Computed values

Compound & Symmetry & Functional & Formation energy referenced to the I-42m phases of Zr$_3$GeO$_8$ and Hf$_3$GeO$_8$ [meV/atom] \\
\hline
Hf$_2$ZrGeO$_8$ & I-4, no. 82 & HSE & -0.982 \\
HfZr2GeO8 & I-42m & PET-OMAD-S (machine-learned potential) & -0.103 \\